| Crystal | Symmetry | Case | Functional | Remark | Result |
|---|---|---|---|---|---|
| In-Ga-O in the amorphous phase (In:Ga at. ratio 1:1) | - | O atom (bonded to 4 In at 2.07 to 2.28 Å), defect-free, quenched sample 7 | LAK on r2SCAN geometries | such values missed their lab check; a learned potential made the glass | ¹⁷O quadrupolar coupling constant C_Q -2.57 MHz |
| polar o-phase (Pca21) Hf0.5Zr0.5O2(001) with RuAl(110) top and bottom contacts shorted together | - | 8 cation planes thick, ordered alloy, CsCl-type RuAl strained to fit the film, abrupt single-domain model, polarization counted from cubic fluorite, with 1/2 O added for each outermost cation at its top interface, polarized toward the top interface | RPBE on r2SCAN+rVV10 geometries | not checked against measurements; includes any change in the interface's reconstruction | uncorrected ΔE_ox (stoichiometric → oxidised interface, vs. O2 at 0 K) -3.27 eV per O added |
| GaN(0001)–HfO2 interface structure | - | Hf atom (bonded to 7 O at 1.96 to 2.69 Å; 2.3 Å from the defect's centre; 2.0 Å into the amorphous HfO2 from the interface at the Ga face (0001) of GaN) at an O vacancy (charge +2; 2.5 Å into the amorphous HfO2 from the interface at the Ga face (0001) of GaN) in a stack | r2SCAN ΔSCF on HSE06 geometries | atoms' shifts narrowly missed their lab check; one small model of the interface; the frozen core made Hf's shifts 21% too large in test molecules | core-level shift (CLS) of Hf 4f from its mean binding energy inside the pristine (defect-free) amorphous HfO2 0.72 eV |
| bare (111)-oriented iridium surface | - | ordered monolayer of the alkyne C12H5F17 (R-C≡CH → RCC* + ½ H2, R = 1H,1H,2H,2H-perfluorodecyl), 2.62 molecules per nm², 1 per cell | rev-vdW-DF2 | this kind of calculation missed its lab check; such tilts were far too large | chain tilt with respect to the substrate normal 50 deg |
| (0001)-oriented α-Al2O3 with a hydroxylated surface (15.3 bridging OH sites/nm²) | - | band of the rock of CH3 bonded to Si (the highest in wavenumber of 3 such; one mode per cell) at the reacting site after the step O-H* + O-SiMe2(NMe2)* → (O)2SiMe2* + HNMe2 (earlier: SiMe2(NMe2)2 binds at O-H and loses NMe2 as HNMe2), 1.4 nm² cell | rev-vdW-DF2 | not checked against measurements; the product may have lower forms | surface-normal component of the infrared intensity per cell 1.1 km/mol |
| amorphous Ga-Zn oxide (Ga:Zn = 1:1) | - | Ga atom (bonded to 4 O; 3.09 Å from the defect) at an O vacancy holding one H (charge +1; as H on metal; the missing O was bonded to 2 Ga and 1 Zn; nearest metals Zn at 1.9 Å, Ga at 2.0 Å, Ga at 3.1 Å, Zn at 3.3 Å and Zn at 3.5 Å) | r2SCAN | not checked against measurements; a learned potential made the glass; without the cell's charged background, about 0.2 eV higher per unit of positive charge; with the core hole its sign may differ | Ga 1s BE shift (initial state only) vs. mean Ga BE of the defect-free film 0.17 eV; initial-state ΔBE(Ga 1s) vs. the same atom without the defect 0.24 eV |
| 3C-SiC (space group F-43m) doped with 3.0×10²¹ cm⁻³ O occupying 6.25% of the Si sites | - | periodic array of neutral dopants, at the undoped r2SCAN lattice, site symmetry mm2, no spin-orbit coupling | TASK on r2SCAN geometries | not checked against measurements; other states lie between the host-like edges | calculated E_g between filled and empty bands (doped supercell, sampled k-points) 0.762 eV |
| In DB (neighbors: 2 P, 1 O) near the Al2O3/InP(001) interface (In-terminated InP) | - | 0.4 Å into the InP from interface 2, the lower cation-terminated (001) face of InP against Al2O3, total charge 0, reaction: In-H → H in one of that atom's back bonds | r2SCAN + harmonic transition-state theory | one path at one site in one model; the bonds that change differ from those named; the products have a lower arrangement; only H's modes are counted; no tunnelling; not checked against measurements | ratio of reverse rate constants for H and D, k_r(H)/k_r(D), at 125 °C 2.4; ratio of reverse rate constants for H and D, k_r(H)/k_r(D), at 400 °C 1.8 |
| amorphous In-Ga-Zn-O (In:Ga:Zn = 1:2:1) | - | In atom (bonded to 4 O; to 5 O without the defect; 2.88 Å from the defect) at an O vacancy holding two H (charge +2; as one H on metal and a hydroxyl; the missing O was bonded to 1 In, 1 Ga and 1 Zn; nearest metals Zn at 1.9 Å, Ga at 2.1 Å, In at 2.9 Å, Ga at 3.3 Å and Ga at 3.3 Å) | HSE06 on r2SCAN geometries | such values missed their lab check, which had only other elements; a learned potential made the glass; the sign means little, as η is near 1 | ¹¹⁵In NQCC (C_Q) 209 MHz |
| In-Ga-O in the amorphous phase (In:Ga at. ratio 2:1) | - | O atom (neighbours Ga at 2.08 Å (which has 5 O), In at 2.17 Å (4 O), In at 2.25 Å (5 O), In at 2.32 Å (6 O); 3.05 Å from the defect) at an O vacancy (charge +2; the missing O was bonded to 3 In; nearest metals In at 2.3 Å, In at 2.6 Å, Ga at 2.9 Å, In at 3.3 Å and Ga at 3.4 Å), 1 eV broadening, energy scale calibrated to ZnO's measured peak | r2SCAN with half a core hole | such values missed their lab check; a learned potential made the glass | rising-edge energy at 0.25 Mb in the O K-edge absorption spectrum 530.58 eV; normalized first moment of the O K-edge XAS spectrum over 528–548 eV 538.13 eV; oxygen K-edge absorption peak energy (1st of 3 peaks) 532.2 eV; O K-edge absorption peak energy (2nd of 3 peaks) 534.0 eV; energy of the 3rd of 3 absorption maxima at the oxygen K edge 539.5 eV |
| elementary step MoO2(acac)2(ads) → MoO(acac)2(ads) + O(ads) on Si-precovered Mo(110) (11.4 Si per nm²) | - | 1.75 nm² cell, acac: acetylacetonate | harmonic transition-state theory on RPBE//rev-vdW-DF2 | the surface itself rearranges; only an estimate, as no saddle converged; may be too fast, as any rise to the separated fragments isn't counted | log10(k_f/s⁻¹) at 200 °C -10.6; log10(k_f/s⁻¹) at 300 °C -6.6; log10(k_f/s⁻¹) at 400 °C -3.8; log10 γ at 300 °C, γ = reaction probability per gas-surface collision -12.5 |
| amorphous In-Ga-Zn-O (In:Ga:Zn = 1:3:6) | - | O atom (bonded to 1 Ga and 2 Zn; 2.46 Å from the defect) at an O vacancy holding one H (charge +1; as H on metal; the missing O was bonded to 2 Ga and 2 Zn; nearest metals Zn at 1.8 Å, Ga at 1.9 Å, Ga at 2.4 Å, Zn at 2.4 Å and Ga at 3.5 Å) | r2SCAN | not checked against measurements; a learned potential made the glass; without the cell's charged background, about 0.2 eV higher per unit of positive charge; with the core hole its sign may differ | O 1s BE shift (initial state only) vs. mean O BE of the defect-free film -0.03 eV; initial-state ΔBE(O 1s) vs. the same atom without the defect 0.36 eV |
| zinc blende aluminum antimonide | - | interstitial oxygen atom (O_i), neutral, 1e20 defects/cm³ | r2SCAN + T-matrix and Boltzmann transport | this method missed its lab check; rough, as an atom is too loosely held to be harmonic | reduction in lattice thermal conductivity at 300 K 59 %; 300 K thermal resistivity rise due to defects 23 m K/kW |
| In-Zn-O in the amorphous phase (In:Zn at. ratio 1:2) | - | O atom (bonded to 1 In and 3 Zn; 3.19 Å from the defect) at an O vacancy holding one H (charge -1; as H on metal; the missing O was bonded to 4 Zn; nearest metals Zn at 1.7 Å, Zn at 1.7 Å, Zn at 1.9 Å, Zn at 2.3 Å and Zn at 3.2 Å) | HSE06 on r2SCAN geometries | such values missed their lab check; a learned potential made the glass; it may ionize in a larger cell; metals trap two of the electrons, and in HSE06 such forms are almost never as stable as charge +1 | ¹⁷O quadrupolar coupling constant C_Q -1.86 MHz |
| perovskite-type BaTiO3 in which cerium replaces 1 of the titanium atoms in 8 formula units | - | stress-free, space group R3m | r2SCAN+rVV10 | not checked against measurements | max. O displacement from ideal site 0.18 Å |
| monoclinic ZrO2 | P21/c | C on O's site next to Nb on Zr's site, charge -2, spin 1/2, on the O site with 4 Zr at a mean 2.21 Å, about C1 symmetry, nucleus: Zr with 7 O at 2.06 to 2.27 Å, 3.46 Å from the atom with the most spin | DD-PBE0 on HSE06 geometries | hardly checked against measurements for such a metal; the isotropic part lacks core polarization | axial hyperfine parameter b of ⁹¹Zr (defined by A∥ = a + 2b) 0.24 MHz |